Compound, Symmetry, Case, Method, Remark, Result, experiment
Cu3MoAsSe3, "Cmc21, #36", -, r2SCAN, another defect is cheaper, formation energy of the most stable exchange antisite pair 2.55 eV, -
potassium gold telluride KAu3Te4, "Pm-3n, #223", -, r2SCAN, -, formation energy -0.18 eV per atom, -
CaCdGe2N4, "I-4, #82", against: water, G0W0 from r²SCAN, -, calculated G₀W₀ gap 2.81 eV, -
Ti3Ga2N2, P63/mmc, (10-12) surface, r2SCAN, -, surface energy 1.57 J m-2, -
BaSr3In2O6Cl2, P21, -, r2SCAN, -, ionisation energy of a hydrogen-like donor 34.84 meV; aB* of a hydrogen-like donor 13.5 angstrom; ε_static (point-charge screening) 15.4, -
AgMgGe22O47, Pm, -, r2SCAN, -, atomic volume 9.6 Å^3/atom, -
Y6RuO12, R-3, -, r2SCAN, the magnetic order is undecided, maximum local moment m_max 1.10 μB; magnetic polarization J 0.09 T; energy of the lowest non-ferromagnetic order relative to the ferromagnetic state 1 meV per magnetic atom, -
cobalt nickel beryllium germanide Co3Ni2BeGe3, "P63/mcm, #193", (11-20) slab, r2SCAN, -, surface energy 1.49 J m-2, -
cobalt nickel germanide Co4Ni5Ge, "Cmmm, #65", -, r2SCAN, the magnetic order is undecided, magnetic moment 0.97 μB/atom, -
GeS, "Pm, #6", -, r²SCAN+rVV10, -, formation energy -0.26 eV per atom, "GeS (Pnma): formation enthalpy -69 kJ/mol, or -0.358 eV/atom (298 K)"
KSr16Bi7Sc7IO48, "P-1, #2", -, HSE06, -, magnetic moment 0.00 μB/atom, -
calcium nickel germanide Ca6NiGe5, "P21/m, #11", (001) slab, RPBE, relaxed again to a volume 9% larger than its try's, energy of nitrogen adsorption with the revised Perdew–Burke–Ernzerhof (RPBE) functional -0.14 eV, -
Co15V(TeO3)8F16, "P1, #1", -, r²SCAN+U, -, magnetic moment 0.00 μB/atom, -
Si2PNCl2, "P3, #143", -, HSE06, -, calculated bandgap 3.73 eV, -
ScNi3 intermetallic, "P-4m2, #115", -, r2SCAN, -, magnetic moment 0.16 μB/atom, -
RbF, Pm-3m, -, r2SCAN, -, self-trapping energy EST of a hole 1.31 eV; self-trapped hole (STH) level above Ev 4.04 eV; activation energy for hole hopping 0.33 eV, -
Na2Li4LaSb2As, "R3m, #160", -, r²SCAN+rVV10, -, theoretical density 4.18 g/cm3; decomposition energy (negative if stable) 23 meV/atom; cohesive energy of the solid 3.06 eV per atom, -
actinium magnesium oxide Ac2Mg2O5, "Ima2, #46", -, r²SCAN+U, -, atomic volume 14.5 Å^3/atom, -
Pd2RhTe2Se(103) surface, "Pnma, #62", -, PBEsol, -, E_vac − EF 4.86 eV, -
Cu2MgBeAl2Te4Se2, P2, -, HSE06, -, atomic volume 25.5 Å^3/atom, -
gallium rhenium nitride GaRe3N6, "P6322, #182", -, r2SCAN, -, theoretical density 10.94 g/cm3; cohesive energy of the solid 5.58 eV per atom, -
NiGeO3, "R-3, #148", -, HSE06, -, calculated minimum direct band gap 4.95 eV; theoretical density 6.21 g/cm3; decomposition energy (negative if stable) 25 meV/atom, -
yttrium palladium oxide Y2Pd2O5, "P42/m, #84", -, r2SCAN, -, B0 158 GPa, -
MgSi2O5(211) surface, "Ima2, #46", -, r2SCAN, -, surface energy 1.32 J m-2, -